hydroxylated anatase TiO2(001), with 4.7 terminal OH per nm², surface Ti atom (bonded to 5 O, and to F of the adsorbate; 1.7 Å below the adsorbate-free surface's top heavy atom; one of 2 alike) beside intact adsorbed SiF4, coverage 0.78 per nm² | r2SCAN+rVV10 (remark: the real surface's full reconstruction is left out) | shortest Ti–O bond 1.77 angstrom | longest Ti–O bond 2.06 angstrom | bond length between surface Ti and adsorbate F 2.11 angstrom